Simulation summary

DFT (PBEsol) gives the CoFeNi (001) surface [Pnma, orthorhombic] (11.2 Å film) a mean distance to the nearest neighbour of 2.394 Å, a distance between the film's outermost nuclei of 9.710 Å and a shortest distance between two atoms of 2.350 Å.

r2SCAN meta-GGA gives the CoNb$_2$Si$_2$ (001) surface [C2/m, monoclinic] (15.9 Å film) a mean distance to the nearest neighbour of 2.375 Å, a distance between the film's outermost nuclei of 14.24 Å and a shortest distance between two atoms of 2.186 Å.

HSE06 hybrid DFT predicts that the La$_3$NOS$_2$ (110) surface [C2/m, monoclinic] (7.8 Å film) has a mean distance to the nearest neighbour of 2.382 Å, a distance between the film's outermost nuclei of 6.667 Å and a shortest distance between two atoms of 2.110 Å.

r2SCAN meta-GGA predicts that the MoRh$_4$ (110) surface [I4/m, tetragonal] (8.5 Å film) has a mean distance to the nearest neighbour of 2.605 Å, a distance between the film's outermost nuclei of 7.417 Å and a shortest distance between two atoms of 2.588 Å.

r2SCAN meta-GGA gives the (11-20) surface of VGe2 [P6222] (4.0 Å film) a mean distance to the nearest neighbour of 2.474 Å, a distance between the film's outermost nuclei of 2.573 Å and a shortest distance between two atoms of 2.316 Å.

DFT (PBEsol) gives a slab model of the (110) surface of Al$_3$Co$_2$Pt (about 8 Å thick (on the ordered crystal's own axes), with Ru for the outermost Al) a mean distance to the nearest neighbour of 2.458 Å, a height between the outermost atoms of 6.021 Å and a distance from a replaced site to the nearest atom of the rest of the film of 2.418 Å.

DFT (PBEsol) predicts that the Au$_2$U (10-10) surface [P6/mmm, hexagonal] (12.4 Å film) (remark: not the ground state) has a mean distance to the nearest neighbour of 2.823 Å, a distance between the film's outermost nuclei of 11.08 Å and a shortest distance between two atoms of 2.758 Å.

r2SCAN+D3(BJ) gives a 2D sheet of MoNbS$_2$Se$_2$ [C2/m, monoclinic] (1 layer) a mean distance to the nearest neighbour of 2.460 Å, a height between the outermost atoms of 3.417 Å, a lattice constant a of 3.335 Å and a lattice constant b of 5.763 Å.

HSE06 hybrid DFT gives the (110) surface of PbZrF6 [Cmme] (9.3 Å film) a mean distance to the nearest neighbour of 2.088 Å, a distance between the film's outermost nuclei of 8.760 Å and a shortest distance between two atoms of 1.951 Å.

r2SCAN+D3(BJ) gives a sheet of HfTaSnSe6 [Cm] (1 layer) a mean distance to the nearest neighbour of 2.625 Å, a height between the outermost atoms of 3.197 Å, a lattice constant a of 3.683 Å and a lattice constant b of 19.77 Å.

r2SCAN meta-GGA gives the (11-20) surface of Ru2Co3Ni2 [R3m] (3.8 Å film) a mean distance to the nearest neighbour of 2.338 Å, a distance between the film's outermost nuclei of 2.392 Å and a shortest distance between two atoms of 2.220 Å.

HSE06 hybrid DFT predicts that the F$_7$RbTl$_2$ (100) surface [Cmmm, orthorhombic] (13.8 Å film) has a mean distance to the nearest neighbour of 2.247 Å, a distance between the film's outermost nuclei of 13.11 Å and a shortest distance between two atoms of 2.059 Å.